DFT results

According to HSE06, orthorhombic CdPtO3 [Pmma] has a computed band gap of 2.5 eV. At the r²SCAN+DMFT at 600 K with no U on the anions, paramagnetic, at long wavelengths level, Nb2VO4 [Pnnm] (double counting: following, bands: r2scan, kelvin: 600, wavelength: 633) shows a long-wave refractive index by DMFT of 3.11. According to r2SCAN, the (111) surface of Hf3TiO2N4 [Ibca] has a surface energy of 1.3 J/m². At the r²SCAN, for the best-conducting or the mean polarisation level, Na7Ca2Pd [Cmcm] shows an energy of the lowest plasmon for the best-conducting or the mean polarisation of 6.68 eV.